First-principles data

CrFe$_{4}$Pd in No. 216
functional: MACE-MPA-0 (machine-learned potential)
lowest zone-center optical phonon frequency (negative if imaginary): 128.8 cm-1

NbPd4 in I4/m
functional: r2SCAN meta-GGA
lowest zone-center optical phonon frequency (negative if imaginary): 130.6 cm-1

Al$_{2}$Ga$_{2}$SbAs$_{3}$ in No. 25, +1.5% biaxial strain in the (001) plane, other dimensions held
functional: DFT (PBEsol)
lowest zone-center optical phonon frequency (negative if imaginary): 55.29 cm-1

ZnO in P3m1
functional: rigid-ion Morse (force field)
lowest zone-center optical phonon frequency (negative if imaginary): 59.13 cm-1

GaIn3Sb3As in Pmm2
functional: optB88-vdW
lowest zone-center optical phonon frequency (negative if imaginary): 28.85 cm-1

AuZnGe in No. 216
functional: AM05
lowest zone-center optical phonon frequency (negative if imaginary): 137.9 cm-1

K$_{2}$NaVO$_{8}$ in No. 121
functional: r2SCAN meta-GGA
lowest zone-center optical phonon frequency (negative if imaginary): 57.58 cm-1
ε$_{∞}$ (isotropic average): 2.864
polarization-averaged long-wavelength refractive index: 1.692

TiSi$_{2}$C$_{3}$ in No. 156
functional: r2SCAN meta-GGA
lowest zone-center optical phonon frequency (negative if imaginary): 65.91 cm-1
ε$_{∞}$ (isotropic average): 10.35
polarization-averaged long-wavelength refractive index: 3.217